Crystal & Symmetry & Case & Theory & Ionisation energy [eV] \\
\hline
HfPt2S2Se4 & C2/m, no. 12 & 2D form, number of layers: 2 & MS-PBEl & 5.55 \\